crystal & case & theory & remark & result \\
\hline
RuAl(110) (clean surface) & surface Al atom (bonded to 6 Ru and 4 Al, and to Al of the adsorbate; 0.1 Å below the adsorbate-free surface's top heavy atom) beside intact adsorbed AlEt3, surface concentration Γ = 1.00 nm⁻² & RPBE ΔSCF on r²SCAN+rVV10 geometries & its lab check passed, but had no case like this & binding energy offset of the aluminum 2p3/2 photoemission peak from the substrate's own peak 0.13 eV \\
hydroxylated α-Al$_2$O$_3$(0001) surface with 15.3 bridging OH groups per nm² & Al atom (bonded to O and 2 C, and to O of the surface) of intact adsorbed AlMe2(OiPr), surface concentration Γ = 0.73 nm⁻² & r²SCAN ΔSCF on r²SCAN+rVV10 geometries & its lab check passed, but had no case like this & binding energy offset of the aluminum 2p3/2 photoemission peak from the substrate's own peak -0.30 eV; initial-state contribution to the Al 2p3/2 core-level shift relative to the substrate peak -0.52 eV; final-state contribution to the Al 2p3/2 core-level shift relative to the substrate peak 0.22 eV \\
α-cristobalite SiO$_2$(101) slab with single (Q3) silanols at a coverage of 4.9 nm⁻² & Al atom (bonded to C and 2 Cl, and to O of the surface) of intact adsorbed AlMeCl2, surface concentration Γ = 0.61 nm⁻² & r²SCAN ΔSCF on r²SCAN+rVV10 geometries & not checked against measurements & core-level Al 2p3/2 binding-energy shift (relative to Al bonded to C and 2 Cl in gaseous AlMeCl2) -1.32 eV; initial-state part of the Al 2p3/2 shift (relative to Al bonded to C and 2 Cl in gaseous AlMeCl2) -0.59 eV; final-state (screening) part of the Al 2p3/2 shift (relative to Al bonded to C and 2 Cl in gaseous AlMeCl2) -0.73 eV \\
AlN(10$\bar{1}$0) (clean surface) & surface Al atom (bonded to 3 N, and to O of the adsorbate; 0.1 Å below the adsorbate-free surface's top heavy atom) beside intact adsorbed iPrOH, surface concentration Γ = 1.08 nm⁻² & HSE06 ΔSCF on r²SCAN+rVV10 geometries & its lab check passed, but had no case like this; at best metastable, as a reacted form is lower & binding energy offset of the aluminum 2p3/2 photoemission peak from the substrate's own peak 0.62 eV \\
bare NiAl(110) & surface Al atom (bonded to 6 Ni and 4 Al, and to N of the adsorbate; 0.1 Å above the adsorbate-free surface's top heavy atom) beside intact adsorbed NH2, coverage 1.08 per nm² & PBEsol ΔSCF on r²SCAN+rVV10 geometries & its lab check passed, but had no case like this & binding energy offset of the aluminum 2p3/2 photoemission peak from the substrate's own peak 0.24 eV \\